First-principles data

an O vacancy near the interface of SiO2 on Si3N4, 0.4 Å into the amorphous Si3N4 from interface 2, at a site bonded to 2 Si / r²SCAN (remark: one site in one model; one charge is only metastable; the glass itself may hold the carrier; the same calculation in HSE06 missed its lab check) / ε(+2/0) − E_VBM, a-Si₃N₄: -0.09 eV / ε(+1/0) − E_VBM, a-Si₃N₄: -0.47 eV